Calculated properties

an O vacancy with 2 N in place of 2 O beside it near the interface of amorphous La2O3 on amorphous SiO2, 0.5 Å into the amorphous La2O3 from interface 1 / HISS (remark: one site in one model; shallow levels aren't counted) / stable charge with the Fermi level at the VBM of amorphous La2O3: 3 e / stable charge with the Fermi level at the CBM of amorphous La2O3: -2 e
an O vacancy near the interface of amorphous La2O3 on amorphous HfO2, 0.5 Å into the amorphous HfO2 from interface 1, at a site bonded to 2 Hf + 2 La / HSE06 (remark: one site in one model; shallow levels aren't counted; a lower structure may be missing) / stable charge with the Fermi level at the VBM of amorphous La2O3: 2 e / stable charge with the Fermi level at the CBM of amorphous La2O3: -2 e